formula & case & method & remark & result \\
\hline
clean TiN(100) & MoO2Cl2 adsorbed on a full inhibitor layer of p-toluidine (bound by toluidine → C7H8N* + ½ H2; 5.6 per nm²), cell footprint 1.78 nm² & transition-state theory on optB88-vdW//r2SCAN+rVV10 & not checked against measurements; with estimated vibrations & lg(k_des/s⁻¹), molecular desorption, T = 250 °C 12.2; lg(k_des/s⁻¹), molecular desorption, T = 400 °C 13.1 \\
hydrogen-terminated silicon (110) surface with one H atom on each topmost Si & tricarbonyl(trimethylenemethane)ruthenium adsorbed, cell footprint 1.25 nm² & transition-state theory on ωB97M-V//r2SCAN+rVV10 & not checked against measurements & lg(k_des/s⁻¹), molecular desorption, T = 150 °C 12.8 \\